Computed values

## CaV2O6 [C2/c], (001) surface, 11.1 Å film
DFT-r2SCAN results
valence band maximum below the vacuum level: 7.10 eV

## SbAsTe3 [C2/m], sheet, 2 layers
HSE03 results
valence band maximum below the vacuum level: 4.83 eV

## PrAlH6 [#166], (11-20) surface, d_slab = 6.3 Å
DFT-HSE06 results
valence band maximum below the vacuum level: 6.21 eV

## ordered HfS1.4Se0.6, two-dimensional structure
MS-PBEl results
valence band maximum below the vacuum level: 6.10 eV